CdInAsS (space group R3m) by r2SCAN+rVV10 → formation energy -0.55 eV per atom
Ca3VO4 (space group I4/mmm) by r2SCAN+U → formation energy -2.96 eV per atom
BaSr3Ni4 (space group P3m1) by r2SCAN → formation energy -0.02 eV per atom
Li2CuGa4 (space group P4/mmm) by r2SCAN → formation energy -0.17 eV per atom
GaAlTe2 (space group P6_3mc) by HSE06+D3 → formation energy -0.40 eV per atom
Co2Zn (space group Cmcm) by r2SCAN → formation energy 0.07 eV per atom
Ca9Mg4Sb9 (space group Pbam) by r2SCAN → formation energy -1.05 eV per atom
NaS2 (space group P2/c) by r2SCAN+rVV10 → formation energy -0.58 eV per atom; vs experiment: NaS2 (I-42d): formation enthalpy = -49.2 kcal/mol (298 K)
Mo2Pd (space group P-1) by r2SCAN → formation energy 0.01 eV per atom
Cu5AuGe5BO18 (space group P1) by r2SCAN+U → formation energy -1.40 eV per atom
Li2HgAl2S5 (space group C2) by r2SCAN → formation energy -1.20 eV per atom
Tl2Cu7Mg16Al7Se32 (space group Amm2) by r2SCANh → formation energy -1.10 eV per atom
Cs2Zn3Te2S2 (space group Ima2) by r2SCAN → formation energy -0.99 eV per atom
CaY12Zr2TcO24 (space group R-3) by r2SCAN → formation energy -3.62 eV per atom
Mg6ScHf5N12 (space group F222) by r2SCAN → formation energy -1.63 eV per atom
Mg2Zr3Sn3N (space group P6_3/mcm) by r2SCAN → formation energy -0.70 eV per atom
CdS2 (space group Pbca) by r2SCAN+rVV10 → formation energy -0.48 eV per atom
β-RhBi2 by optB86b-vdW → formation energy -0.18 eV per atom
Ce2Lu2O7 (space group Fd-3m) by r2SCAN → formation energy -3.64 eV per atom
InHf2ZrS6 (space group P-31m) by r2SCAN+rVV10 → formation energy -1.59 eV per atom
clinopyroxene MgGeO3 by r2SCAN+rVV10 → formation energy -2.40 eV per atom; vs experiment: MgGeO3 (phase not stated): formation enthalpy = -1208.3 kJ/mol (298 K)
Ti3WN6 (space group Fdd2) by r2SCAN → formation energy -1.14 eV per atom
SnIrCl5 (space group P21) by r2SCAN → formation energy -0.90 eV per atom
Na2Mg5HfTa4Ru4 (space group I4mm) by r2SCAN → formation energy -0.28 eV per atom